DFT (LDA) predicts that ordered KBr0.75Cl0.25 [Im-3m, cubic] has an average electronic part of the relative permittivity of 2.942, an isotropically averaged refractive index n(λ → ∞) of 1.715 and a birefringence n∥ − n⊥ relative to the optic axis of 0.000.
DFT-r2SCAN gives SnNbCa2O6 [I4/m, tetragonal] (P = 2.5 GPa) an average volume per atom of 13 Å³ per atom.
DFT-r2SCAN predicts that PbVO3 [P4mm] has a largest local spin magnetic moment μ_spin of 0.976 Bohr magnetons.
DFT-PBEsol predicts that ordered Mg0.25Zn0.75Se [Cm, monoclinic] has an average of the 4 shortest interatomic distances from the Se site of 2.475 angstrom.
SevenNet-0 (machine-learned potential) gives ZnLa [Pm-3m, cubic] (with the lattice vectors of YZn) a Hill-averaged shear modulus GH of 17.57 GPa, a Young's modulus (Voigt–Reuss–Hill average) of 48.94 GPa, an elastic stiffness c11 of 85.75 GPa, an elastic stiffness c12 of 71.51 GPa, an elastic stiffness c44 of 31.63 GPa and a Poisson's ratio (Voigt–Reuss–Hill average) of 0.393.
HSE06@PBE predicts that ordered Sn0.25Ge0.25Si0.5O2 [Pmmm, orthorhombic] has a theoretical smallest direct gap of 3.878 eV.
DFT-PBE predicts that Sr2RuNbO6 [I4/m] (-4.5% biaxial strain in the (001) plane, other dimensions held) has a mean distance to the closest neighbouring atom of 2.067 angstrom, a shortest Nb nearest-neighbour distance of 1.933 angstrom and a longest Nb bond length in the first coordination shell of 1.997 angstrom.
PET-MAD-S 1.6 (machine-learned potential) predicts that ordered YSc0.5In0.5N2 [P2/m, monoclinic] has an enthalpy of formation of -1.5 eV per atom.
DFT-PBEsol predicts that Na3LiS4 [P-3m1] has an average volume per atom of 20 Å³ per atom.
PET-MAD-S 1.6 (machine-learned potential) predicts that TiHf2C2N [I4mm, tetragonal] has a bulk elastic modulus of 219 GPa.
DFT-PBEsol predicts that NiPd [P-3m1, trigonal] (-1% biaxial strain parallel to (0001)) has a strain perpendicular to the (0001) plane of 1.028 %.
DFT-r2SCAN gives Sr2ZrTiO6 [Fm-3m] (-1% uniaxial strain along [001]) an average volume per atom of 13 Å³ per atom.
MACE-MPA-0 (machine-learned potential) gives silicon(IV) oxide [P6_322, hexagonal] an enthalpy of formation of -3.0 eV per atom. In experiments on SiO2 (alpha quartz, P3121), the formation enthalpy is -910.94 kJ/mol, or -3.1471 eV/atom.
GW (G0W0 from PBE) gives InScO3 [P63/mmc] a theoretical smallest direct gap of 3.351 eV.
GW (G0W0 from PBE) gives rock-salt magnesium monosulfide [Fm-3m, cubic] (-1.5% biaxial strain parallel to (001)) a theoretical smallest direct gap of 5.168 eV.
DFT-PBE predicts that Zr3GeO8 [Immm, orthorhombic] (+1% axial strain in the [010] direction) has a longest Zr bond length in the first coordination shell of 2.150 angstrom and a mean transverse strain ε_trans of -0.112 %.